Computed values

According to RPBE-D3(0) on r2SCAN+rVV10 geometries, one H2O molecule on free-standing monolayer h-BN with a triangular nine-atom hole (six B and three N) whose 9 rim atoms each carry one H (remark: r2SCAN+rVV10 missed its lab check on the few such cases measured; the top lies outside the opening, and another way may avoid it; partly strain, at r2SCAN+rVV10's lattice constant; only a gas that has settled in a well meets a barrier) has an energy of the penetration transition state with respect to the free gas of -0.27 eV.

At the HSE06-D3(BJ) on r2SCAN+rVV10 geometries level, a single O2 molecule on freestanding graphene with a pore formed by removing one six-carbon ring and substituting O for the 6 edge atoms (remark: r2SCAN+rVV10 missed its lab check on the few such cases measured; partly strain, at r2SCAN+rVV10's lattice constant) shows an energy of the penetration transition state with respect to the free gas of 0.046 eV, a barrier to pass through the sheet from its deepest physisorption well of 0.142 eV and an energy needed to climb from the intrapore minimum to the highest point on the way through of 0.141 eV.